| formula | symmetry | case | method | remark | result |
|---|---|---|---|---|---|
| (101) face of low cristobalite (SiO2) bearing 4.9 F atoms per nm² | - | etch step (*O)SiF3 + ClF3(g) → *OClF2 + SiF4(g) (ClF3 breaking the last Si-O back bond; once the site has reacted with 2 HF), supercell cross-section 1.63 nm² | RPBE//r²SCAN+rVV10 | r2SCAN+rVV10 missed its lab check on barriers; a higher saddle may lie on the way; a lower path may exist; other bonds change too; the saddle may be that of another motion | activation barrier (from the adsorbed state) 1.78 eV; transition-state energy (relative to the separated reactants) 1.94 eV; reverse barrier (from the adsorbed products) 1.79 eV; overall barrier (largest rise from any state to a later one, desorption included) 1.94 eV |
| an extra F atom in amorphous Ta50C25N25 | - | in one cell, at the highest saddle of the easiest endless path, with nearby atoms Ta 2.10, Ta 2.19, Ta 2.24, C 2.36, Ta 2.40, Ta 2.57 Å away, without zero-point energy | r2SCAN | not checked against measurements; for H in metallic glasses such barriers are mostly above the measured ones; a learned potential made the glass | activation energy of permeation (per atom, from F2 gas) -1.31 eV |
| cubic zinc-blende AlN with 25% of the cations substituted by Be and 25% by Hf | - | zero pressure, one Al24Be12Hf12N48 SQS | r2SCAN | not checked against measurements | lattice constant a 4.436 Å |
| bare Ta(110) | - | reaction C5H5* → C5H4* + H* (ligand's decomposition on a metal; following CpH → C5H5* + H), 1.23 nm² cell | r²SCAN+rVV10 | - | zero-point correction to the activation barrier -0.16 eV; zero-point correction to the reaction energy -0.10 eV |
| amorphous InZnO_x (In/Zn = 1/3) | - | O atom (bonded to 3 Zn; 3.95 Å from the defect) at interstitial H (charge +1; as a hydroxyl; nearest metals Zn at 2.2 Å, Zn at 2.3 Å, Zn at 2.5 Å, Zn at 2.7 Å and Zn at 2.7 Å) | LAK on r²SCAN geometries | such values missed their lab check; a learned potential made the glass | quadrupole coupling C_Q of ¹⁷O 3.11 MHz |
| (2×2)-O/Ru(0001) (0.25 ML, hcp hollow) | - | C atom (bonded to 3 H and C; one of 6 alike) of intact adsorbed SiH2(NHtBu)2, 0.57 nm⁻² coverage | RPBE ΔSCF on r²SCAN+rVV10 geometries | not checked against measurements; at best metastable, as a reacted form is lower | core-level C 1s binding-energy shift (relative to C bonded to 3 H and C in gaseous SiH2(NHtBu)2, after adding the adsorbate-free surface's work function) -0.68 eV |
| Si-I | - | Si(i)–Bi(Si) pair, total magnetic moment 1 μB for q = +2 and 0 μB for q = +1, metastable configuration at q = +2 | DD-r²SCAN | one charge is never the lowest (negative U); the pair isn't bound at some charges; such values missed their lab check | vertical emission energy if radiative (electron capture at charge +2) 0.54 eV; vertical photoionization energy (hole release from charge +2) 0.60 eV |
| unmodified AlN (10-10) surface | - | ordered monolayer of the amine C12H27N (R-NH2 → RNH2*, R = dodecyl), Γ = 3.24 molecules nm⁻², 1/cell | rev-vdW-DF2 | this kind of calculation missed its lab check; such changes were mostly too negative; protons moved, so the layer isn't quite the equation's product | change in work function on coating (the step in the vacuum level, with no band bending) -0.39 eV |
| one Re atom on free-standing monolayer 1H-NbS2 with one S vacancy in the upper face | - | where it lands from below | rev-vdW-DF2 | the same calculation in r2SCAN+rVV10 missed its lab check | height above the sheet's mid-plane -1.90 Å |
| C | Fd-3m | Ag on C's site, charge -1, spin 1, about C3v symmetry, nucleus: C with 3 C at 1.47 to 1.50 Å and 1 Ag at 1.90 Å, 1.9 Å from the atom with the most spin, mean of 3 alike | HSE06 | - | isotropic ¹³C hyperfine coupling a 29.0 MHz; axial ¹³C hyperfine coupling b (A∥ = a + 2b) 22.0 MHz; net spin on the atom (in its Voronoi cell) 0.354 electrons; net s spin on the atom (in its PAW sphere) 0.016 electrons; net p spin on the atom (in its PAW sphere) 0.237 electrons |
| clean p(2×2)-reconstructed Ge(100) surface with asymmetric (buckled) dimers after uptake of 3.1 I atoms/nm² | - | reaction I(g) → I(surface), 1.28 nm^2 surface supercell | RPBE//r²SCAN+rVV10 | r2SCAN+rVV10 missed its lab check on metals | mean reaction energy (from zero up to this coverage) -2.16 eV |
| polar orthorhombic (Pca21) Hf0.5Zr0.5O2 with Ce on 12.5% of the cation sites | - | (001) film at -2% biaxial strain, one quasi-random Hf14Zr14Ce4O64 cell, uniform polarization reversal through the tetragonal structure | LDA | not checked against measurements | switching barrier 42.2 meV per formula unit; energy of the reversed state relative to the start, with the dopants left in place 5.4 meV per formula unit; spontaneous polarization (half the charge switched along c) 53.8 μC/cm² |
| reaction MoO2(acac)2* → MoO(acac)2* + O* on Mo(321) precovered with 5.4 CH3 per nm² | - | 1.67 nm² cell, acac: acetylacetonate | RPBE//rev-vdW-DF2 | the barrier may be far too high, as the path may not begin at the reactant's lowest pose; the layer rearranges into a higher form than its reference, and a lower one may exist; the search may have missed a lower arrangement of the layer; the clean surface was searched harder than the layer; it binds differently on the clean surface | energy of the transition state less that on the clean surface, both relative to the gas 3.87 eV |
| amorphous multicomponent oxide with In, Ga and Zn cations in a mole ratio of 1:1:2 | - | In atom (bonded to 6 O; 3.72 Å from the defect) at an O vacancy holding two H (charge 0; as two H on metals; the missing O was bonded to 1 In, 1 Ga and 2 Zn; nearest metals In at 2.1 Å, Zn at 2.1 Å, Zn at 2.1 Å, Ga at 2.5 Å and Zn at 3.4 Å) | HSE06 on r²SCAN geometries | such values missed their lab check, which had only other elements; a learned potential made the glass | quadrupole coupling C_Q of ¹¹⁵In 161 MHz |
| bare β-Si3N4(0001) | - | C atom (bonded to 2 F and C) of intact adsorbed hexafluorobutadiene, coverage 0.67 per nm² | r²SCAN on r²SCAN+rVV10 geometries | the surface is metastable, as it has a lower form; at best metastable, as a reacted form is lower | Bader charge of C (ground state) 1.22 e |
| wurtzite GaN | P63mc | interstitial W, charge +1, spin 1/2, about Cs symmetry, nucleus: Ga with 4 N at 1.88 to 1.96 Å, 3.51 Å from the atom with the most spin | HSE06 | - | quadrupole coupling eQVzz/h of ⁶⁹Ga 15.8 MHz; field-gradient asymmetry η 0.47; net spin on the atom (in its Voronoi cell) 0.005 electrons; net s spin on the atom (in its PAW sphere) 0.003 electrons; net p spin on the atom (in its PAW sphere) 0.004 electrons |
| monolayer of NbOI2-structured NbOFCl with its F above and its Cl below | - | concerted switching of the whole cell at fixed lattice vectors, s the path length through all atomic coordinates | r²SCAN+rVV10 | not checked against measurements | polar displacement of the metals along the metal-oxygen chain axis at s = 0.05 Å 0.08 Å; polar displacement of the metals along the metal-oxygen chain axis at s = 0.11 Å 0.04 Å; polar displacement of the metals along the metal-oxygen chain axis at s = 0.15 Å 0.02 Å; polar displacement of the metals along the metal-oxygen chain axis at s = 0.18 Å 0.01 Å; polar displacement of the metals along the metal-oxygen chain axis at s = 0.21 Å 0.00 Å |
| amorphous multicomponent oxide with In, Ga and Zn cations in a mole ratio of 2:1:3 | - | O atom (bonded to 1 In and 3 Zn; 3.46 Å from the defect) at an O vacancy holding two H (charge 0; as two H on metals; the missing O was bonded to 1 Ga and 3 Zn; nearest metals Zn at 1.9 Å, Zn at 2.0 Å, Zn at 2.5 Å, Ga at 3.2 Å and Zn at 3.3 Å) | LAK on r²SCAN geometries | such values missed their lab check; a learned potential made the glass | quadrupole coupling C_Q of ¹⁷O 1.19 MHz |
| amorphous InGaZnO4 (cooled at 3 K/ps) | - | In atom (bonded to 6 O; 3.06 Å from the defect) at interstitial H (charge +1; as a hydroxyl; nearest metals Ga at 2.4 Å, Zn at 2.5 Å, In at 2.6 Å, In at 3.1 Å and Zn at 3.1 Å) | HSE06 on r²SCAN geometries | such values missed their lab check, which had only other elements; a learned potential made the glass | quadrupole coupling C_Q of ¹¹⁵In -180 MHz |
| rutile TiO2 | - | point defect H(i), N↑ − N↓ equivalent to 0 μB at q = +1 and 1 μB at q = 0 | HSE06 | depends on the cell's size | transition level above valence band (+1/0) 3.18 eV; transition level below conduction band (+1/0) 0.24 eV |
| initially bare TiN(100), after adding 8.4 O per nm² | - | one impact of a neutral 25 eV Ar atom, incident along the normal, aimed at a point 0.1 Å from the highest Ti atom, on a line that passes 0.10 Å from Ti at the top and 1.90 Å from O 0.2 Å above the top, slab at 0 K, at the moment of the greatest force on the projectile | r2SCAN | not checked against measurements; one trajectory, not a mean | potential energy (relative to the slab at rest and the projectile far away) 15.39 eV |
| freestanding Hf0.5Zr0.5O2 membrane with (111) faces and 3 cation layers, derived from the polar oIII polymorph (Pca2_1) | - | polar c axis, alternating Hf/Zr planes, 4 × (O → 2 F) per 45 Å² surface cell on each side | PBEsol on r²SCAN+rVV10 geometries | not checked against measurements; includes the effect of the field from its faces' net charge; it may have no barrier to the lower form; only metastable | excess energy per surface area (mean of both faces, relative to the crystal and free HF and H2O at 0 K) -0.809 J/m²; energy relative to the bulk monoclinic (P21/c) phase and free HF and H2O at 0 K -327.0 meV per cation |
| amorphous multicomponent oxide with In, Ga and Zn cations in a mole ratio of 3:2:1 | - | Ga atom (bonded to 4 O; to 5 O without the defect; 2.15 Å from the defect) at an O vacancy (charge 0; the missing O was bonded to 1 In and 2 Ga; nearest metals Ga at 1.5 Å, In at 1.9 Å, Ga at 2.2 Å, Ga at 3.4 Å and Ga at 3.5 Å) | r2SCAN | not checked against measurements; a learned potential made the glass; with the core hole its sign may differ | initial-state Ga 1s binding-energy shift (relative to its element's mean in the defect-free film) 0.04 eV; initial-state Ga 1s binding-energy shift (relative to the same atom without the defect) 0.35 eV |
| scission of the Si-N bond of SiH(OH)2-NHSiH3 (a Si3N4 model cluster) by H2F3⁻ in aqueous solution | - | microsolvated by 3 extra waters, 1 mol/L etchant, associative route | LC-ωPBE-D3(BJ)/SMD//B3LYP-D4 | this method missed its lab check; the change with temperature is unreliable; ωB97M-V's Si-N barriers are far below those from measured etch rates | log10 of the Eyring rate per bond in s⁻¹ (80 °C, 1 mol/L of etchant) 3.8 |